DFT results

AlPt5Pd2 [Pbam] by r2SCAN => absolute value of the nuclear quadrupole coupling constant of aluminum 2.63 MHz, highest pure quadrupole resonance frequency of aluminum 0.784 MHz